First-principles data

PBE+U gives B2Eu3Pd6Pt (#166) a magnetic moment per atom of 1.76 Bohr magnetons per atom.